According to GGA-PBE, LiLaBi2 (P4/nmm) has a V/N of 28.6 Å3/atom.